DFT results

According to Boltzmann equation in r²SCAN+rVV10, Cu3TaTeSe2S (Cm) has a fraction of the phonon thermal conductivity carried by interband tunneling at 300 K (r2SCAN BTE) of 1.04 %, a ratio of κ_L in the most conductive direction to that in the least conductive at 300 K (Boltzmann transport, r²SCAN) of 1.13, a worst-direction phonon thermal conductivity k_ph at 300 K (Boltzmann transport, r2SCAN) of 4.77 W/(m·K), a mean relative phonon linewidth at 300 K (BTE, r2SCAN) of 1.77 % and a mean phonon thermal conductivity κ_ph at 300 K calculated using r2SCAN with van der Waals corrections of 5.11 W/(m·K).
At the Boltzmann equation in r²SCAN level, tetragonal Sn2CdMgP4 (I-4) shows a fraction of the phonon thermal conductivity carried by interband tunneling at 300 K (r2SCAN BTE) of 0.32 %, a ratio of κ_L in the most conductive direction to that in the least conductive at 300 K (Boltzmann transport, r²SCAN) of 1.02, a worst-direction phonon thermal conductivity k_ph at 300 K (Boltzmann transport, r2SCAN) of 15.22 W/(m·K), a mean relative phonon linewidth at 300 K (BTE, r2SCAN) of 0.59 %, a Tr(κ_L)/3 at 300 K from DFT (r2SCAN) and the Boltzmann transport equation of 15.33 W/(m·K) and an average lattice thermal conductivity at 300 K for a grain size of 20 nm (r2SCAN) of 2.1 W/(m·K).
According to Boltzmann equation in r²SCAN, monoclinic NbRhO4 (C2/m) has a fraction of the phonon thermal conductivity carried by interband tunneling at 300 K (r2SCAN BTE) of 1.29 %, a ratio of κ_L in the most conductive direction to that in the least conductive at 300 K (Boltzmann transport, r²SCAN) of 1.52, a smallest principal value of the lattice thermal conductivity tensor at 300 K calculated with the r²SCAN functional of 18.2 W/(m·K), a mean relative phonon linewidth at 300 K (BTE, r2SCAN) of 0.90 % and a Tr(κ_L)/3 at 300 K from DFT (r2SCAN) and the Boltzmann transport equation of 21.71 W/(m·K).
According to Boltzmann equation in r²SCAN+rVV10, cubic BeZn3Te4 (P-43m) has a fraction of the phonon thermal conductivity carried by interband tunneling at 300 K (r2SCAN BTE) of 1.00 %, a ratio of κ_L in the most conductive direction to that in the least conductive at 300 K (Boltzmann transport, r²SCAN) of 1.00, a worst-direction phonon thermal conductivity k_ph at 300 K (Boltzmann transport, r2SCAN) of 16.46 W/(m·K), a mean relative phonon linewidth at 300 K (BTE, r2SCAN) of 0.70 % and a mean phonon thermal conductivity κ_ph at 300 K calculated using r2SCAN with van der Waals corrections of 16.46 W/(m·K).
According to Boltzmann equation in r²SCAN, monoclinic ZnNa2GeO4 (Pc) has a fraction of the phonon thermal conductivity carried by interband tunneling at 300 K (r2SCAN BTE) of 6.00 %, a ratio of κ_L in the most conductive direction to that in the least conductive at 300 K (Boltzmann transport, r²SCAN) of 1.51, a worst-direction phonon thermal conductivity k_ph at 300 K (Boltzmann transport, r2SCAN) of 5.07 W/(m·K), a mean relative phonon linewidth at 300 K (BTE, r2SCAN) of 2.20 % and a Tr(κ_L)/3 (r2SCAN, T = 300 K) of 6.5 W/(m·K).
At the Boltzmann equation in r²SCAN level, monoclinic In2Ba6O (P2_1/c) shows a fraction of the phonon thermal conductivity carried by interband tunneling at 300 K (r2SCAN BTE) of 42.98 % and a mode-averaged phonon linewidth normalized by frequency at 300 K with the r2SCAN meta-GGA of 7.7 %.
According to Boltzmann equation in r²SCAN, AgCdAlTe3 (Cm) has a fraction of the phonon thermal conductivity carried by interband tunneling at 300 K (r2SCAN BTE) of 3.17 %, a ratio of κ_L in the most conductive direction to that in the least conductive at 300 K (Boltzmann transport, r²SCAN) of 1.27, a worst-direction phonon thermal conductivity k_ph at 300 K (Boltzmann transport, r2SCAN) of 1.78 W/(m·K), a mean relative phonon linewidth at 300 K (BTE, r2SCAN) of 3.06 % and a Tr(κ_L)/3 (r2SCAN, T = 300 K) of 1.98 W/(m·K).
At the Boltzmann equation in r²SCAN level, Ga4SnSb2Te (I-42m) shows a fraction of the phonon thermal conductivity carried by interband tunneling at 300 K (r2SCAN BTE) of 0.89 %, a ratio of κ_L in the most conductive direction to that in the least conductive at 300 K (Boltzmann transport, r²SCAN) of 1.13, a worst-direction phonon thermal conductivity k_ph at 300 K (Boltzmann transport, r2SCAN) of 12.49 W/(m·K), a mean relative phonon linewidth at 300 K (BTE, r2SCAN) of 0.71 % and a Tr(κ_L)/3 (r2SCAN, T = 300 K) of 13.5 W/(m·K).
According to Boltzmann equation in r²SCAN+rVV10, orthorhombic InAgTeSe (I2_12_12_1) has a fraction of the phonon thermal conductivity carried by interband tunneling at 300 K (r2SCAN BTE) of 15.25 %, a ratio of κ_L in the most conductive direction to that in the least conductive at 300 K (Boltzmann transport, r²SCAN) of 1.21, a worst-direction phonon thermal conductivity k_ph at 300 K (Boltzmann transport, r2SCAN) of 0.63 W/(m·K), a mean relative phonon linewidth at 300 K (BTE, r2SCAN) of 6.56 % and a Tr(κ_L)/3 at 300 K from DFT (r2SCAN) and the Boltzmann transport equation of 0.69 W/(m·K).
According to Boltzmann equation in r²SCAN+rVV10, rhombohedral Bi2CaTe4 (R-3m) has a fraction of the phonon thermal conductivity carried by interband tunneling at 300 K (r2SCAN BTE) of 4.49 %, a ratio of κ_L in the most conductive direction to that in the least conductive at 300 K (Boltzmann transport, r²SCAN) of 3.24, a worst-direction phonon thermal conductivity k_ph at 300 K (Boltzmann transport, r2SCAN) of 0.84 W/(m·K), a mean relative phonon linewidth at 300 K (BTE, r2SCAN) of 1.63 % and a Tr(κ_L)/3 at 300 K from DFT (r2SCAN) and the Boltzmann transport equation of 2.10 W/(m·K).
At the Boltzmann equation in r²SCAN level, tetragonal BeCu2SiS4 (I-42m) shows a fraction of the phonon thermal conductivity carried by interband tunneling at 300 K (r2SCAN BTE) of 1.70 %, a ratio of κ_L in the most conductive direction to that in the least conductive at 300 K (Boltzmann transport, r²SCAN) of 1.12, a worst-direction phonon thermal conductivity k_ph at 300 K (Boltzmann transport, r2SCAN) of 9.34 W/(m·K), a mean relative phonon linewidth at 300 K (BTE, r2SCAN) of 2.11 %, a Tr(κ_L)/3 at 300 K from DFT (r2SCAN) and the Boltzmann transport equation of 10.06 W/(m·K) and an average lattice thermal conductivity at 300 K for a grain size of 20 nm (r2SCAN) of 2.75 W/(m·K).
According to Boltzmann equation in r²SCAN, CuTaO3 (C2/m) has a fraction of the phonon thermal conductivity carried by interband tunneling at 300 K (r2SCAN BTE) of 10.00 %, a ratio of κ_L in the most conductive direction to that in the least conductive at 300 K (Boltzmann transport, r²SCAN) of 2.73, a worst-direction phonon thermal conductivity k_ph at 300 K (Boltzmann transport, r2SCAN) of 1.84 W/(m·K), a mean relative phonon linewidth at 300 K (BTE, r2SCAN) of 3.11 % and a Tr(κ_L)/3 (r2SCAN, T = 300 K) of 3.13 W/(m·K).
At the Boltzmann equation in r²SCAN level, MgMoN2 (P63/mmc) shows a fraction of the phonon thermal conductivity carried by interband tunneling at 300 K (r2SCAN BTE) of 0.25 %, a κ_ph anisotropy (most conductive over least conductive direction) at T = 300 K in r2SCAN of 2.21, a smallest principal value of the lattice thermal conductivity tensor at 300 K calculated with the r²SCAN functional of 30.48 W/(m·K), a mode-averaged phonon linewidth normalized by frequency at 300 K with the r2SCAN meta-GGA of 0.4 % and a Tr(κ_L)/3 at 300 K from DFT (r2SCAN) and the Boltzmann transport equation of 54.98 W/(m·K).
According to Boltzmann equation in r²SCAN, orthorhombic Li2SiS3 (Cmc2_1) has a fraction of the phonon thermal conductivity carried by interband tunneling at 300 K (r2SCAN BTE) of 3.01 %, a ratio of κ_L in the most conductive direction to that in the least conductive at 300 K (Boltzmann transport, r²SCAN) of 1.50, a worst-direction phonon thermal conductivity k_ph at 300 K (Boltzmann transport, r2SCAN) of 4.94 W/(m·K), a mean relative phonon linewidth at 300 K (BTE, r2SCAN) of 1.68 % and a Tr(κ_L)/3 at 300 K from DFT (r2SCAN) and the Boltzmann transport equation of 6.19 W/(m·K).
According to Boltzmann equation in r²SCAN+rVV10, tetragonal SnIn2ZnP4 (I-42m) has a fraction of the phonon thermal conductivity carried by interband tunneling at 300 K (r2SCAN BTE) of 0.18 %, a ratio of κ_L in the most conductive direction to that in the least conductive at 300 K (Boltzmann transport, r²SCAN) of 1.00, a worst-direction phonon thermal conductivity k_ph at 300 K (Boltzmann transport, r2SCAN) of 39.70 W/(m·K), a mean relative phonon linewidth at 300 K (BTE, r2SCAN) of 0.33 % and a mean phonon thermal conductivity κ_ph at 300 K calculated using r2SCAN with van der Waals corrections of 39.7 W/(m·K).
According to Boltzmann equation in r²SCAN+rVV10, trigonal InGeTe3 (P-31m) (remark: relaxed again to a c axis 7% shorter than its try's) has a fraction of the phonon thermal conductivity carried by interband tunneling at 300 K (r2SCAN BTE) of 6.05 % and a mean relative phonon linewidth at 300 K (BTE, r2SCAN) of 2.78 %.
At the Boltzmann equation in r²SCAN+rVV10 level, Ba2AsCl (R-3m) shows a fraction of the phonon thermal conductivity carried by interband tunneling at 300 K (r2SCAN BTE) of 2.90 %, a ratio of κ_L in the most conductive direction to that in the least conductive at 300 K (Boltzmann transport, r²SCAN) of 2.02, a worst-direction phonon thermal conductivity k_ph at 300 K (Boltzmann transport, r2SCAN) of 1.26 W/(m·K), a mean relative phonon linewidth at 300 K (BTE, r2SCAN) of 2.72 % and a mean phonon thermal conductivity κ_ph at 300 K calculated using r2SCAN with van der Waals corrections of 2.1 W/(m·K).
According to Boltzmann equation in r²SCAN, orthorhombic ordered Ga0.2Al0.8Sb (Imm2) has a fraction of the phonon thermal conductivity carried by interband tunneling at 300 K (r2SCAN BTE) of 0.43 %, a ratio of κ_L in the most conductive direction to that in the least conductive at 300 K (Boltzmann transport, r²SCAN) of 1.30, a worst-direction phonon thermal conductivity k_ph at 300 K (Boltzmann transport, r2SCAN) of 32.91 W/(m·K), a mean relative phonon linewidth at 300 K (BTE, r2SCAN) of 0.30 % and a Tr(κ_L)/3 (r2SCAN, T = 300 K) of 37.8 W/(m·K).
According to Boltzmann equation in r²SCAN, Ba3Zr2O7 (I4/mmm) has a fraction of the phonon thermal conductivity carried by interband tunneling at 300 K (r2SCAN BTE) of 14.27 %, a ratio of κ_L in the most conductive direction to that in the least conductive at 300 K (Boltzmann transport, r²SCAN) of 1.81, a worst-direction phonon thermal conductivity k_ph at 300 K (Boltzmann transport, r2SCAN) of 2.03 W/(m·K), a mean relative phonon linewidth at 300 K (BTE, r2SCAN) of 4.46 %, a Tr(κ_L)/3 at 300 K from DFT (r2SCAN) and the Boltzmann transport equation of 3.12 W/(m·K) and an average lattice thermal conductivity at 300 K for a grain size of 20 nm (r2SCAN) of 2.15 W/(m·K).
According to Boltzmann equation in r²SCAN, rhombohedral ZnCdSeS (R3m) has a fraction of the phonon thermal conductivity carried by interband tunneling at 300 K (r2SCAN BTE) of 1.92 %, a ratio of κ_L in the most conductive direction to that in the least conductive at 300 K (Boltzmann transport, r²SCAN) of 1.09, a worst-direction phonon thermal conductivity k_ph at 300 K (Boltzmann transport, r2SCAN) of 5.41 W/(m·K), a mean relative phonon linewidth at 300 K (BTE, r2SCAN) of 3.27 % and a Tr(κ_L)/3 (r2SCAN, T = 300 K) of 5.6 W/(m·K).
At the Boltzmann equation in r²SCAN level, defect chalcopyrite cadmium gallium telluride shows a fraction of the phonon thermal conductivity carried by interband tunneling at 300 K (r2SCAN BTE) of 1.10 %, a ratio of κ_L in the most conductive direction to that in the least conductive at 300 K (Boltzmann transport, r²SCAN) of 1.19, a worst-direction phonon thermal conductivity k_ph at 300 K (Boltzmann transport, r2SCAN) of 3.39 W/(m·K), a mean relative phonon linewidth at 300 K (BTE, r2SCAN) of 0.99 %, a Tr(κ_L)/3 at 300 K from DFT (r2SCAN) and the Boltzmann transport equation of 3.60 W/(m·K) and an average lattice thermal conductivity at 300 K for a grain size of 20 nm (r2SCAN) of 0.982 W/(m·K).
According to Boltzmann equation in r²SCAN+rVV10, monoclinic ordered Sc2Te2.5S0.5 (C2/m) has a fraction of the phonon thermal conductivity carried by interband tunneling at 300 K (r2SCAN BTE) of 4.71 % and a mean phonon Γ/ω (r2SCAN+vdW, 300 K) of 2.3 %.
According to Boltzmann equation in r²SCAN, Mg3MnTe4 (P-4m2) has a fraction of the phonon thermal conductivity carried by interband tunneling at 300 K (r2SCAN BTE) of 0.62 % and a mean relative phonon linewidth at 300 K (BTE, r2SCAN) of 0.90 %.
At the Boltzmann equation in r²SCAN level, orthorhombic SnMg2GeN4 (Pmn2_1) shows a fraction of the phonon thermal conductivity carried by interband tunneling at 300 K (r2SCAN BTE) of 0.00 %, a κ_ph anisotropy (most conductive over least conductive direction) at T = 300 K in r2SCAN of 1.4, a smallest principal value of the lattice thermal conductivity tensor at 300 K calculated with the r²SCAN functional of 42.19 W/(m·K), a mode-averaged phonon linewidth normalized by frequency at 300 K with the r2SCAN meta-GGA of 0.4 % and a Tr(κ_L)/3 at 300 K from DFT (r2SCAN) and the Boltzmann transport equation of 51.97 W/(m·K).